DFT results

crystal; symmetry; case; theory; remark; result; measured
Zn2HgS3; P1; -; r²SCAN+D3(BJ); -; "harmonic average of the effective mass of holes over crystal directions 0.572 m_e; Voigt–Reuss–Hill shear modulus 30.51 GPa; VRH Young's modulus 79.89 GPa; highest phonon frequency at q = 0 for the cell used in the calculation 354.1 cm⁻¹; νH 0.309; polycrystalline longitudinal elastic wave velocity vl 4.237 km s⁻¹"; -
MgYPd2; P4/mmm; (110) surface, 7.1 Å thick film; r2SCAN; -; density of states N(E) averaged over approximately EF ± 0.2 eV 0.499 states/eV per atom; -
Ca4O3F2; C2/m; (001) surface, 14.3 Å film; HSE03; doubtful: it includes the strain energy of another functional's geometry; E_surf 0.37 J m⁻²; -
LiI; Fm-3m; (110) surface, 8.4 Å thick film; r2SCAN; -; ionization energy 6.21 eV; LiI (Fm-3m): ionisation energy = 7.3 eV (photoemission threshold)